First-principles data

Si on the Al site complexed with Zr on the Al site (SiAl–ZrAl) in aluminium nitride was studied in HSE06 (remark: the host may rearrange around Si_Al–Zr_Al(-2)), where its pairing energy (energy released on pairing) for n-type limit, EF = Ec equals 1.48 eV.

Within r2SCAN, LiScSiO4 (010) (space group Pnma) (a half-occupied layer of Li termination above O) is found to have a γ_surf of 1.1 J m-2.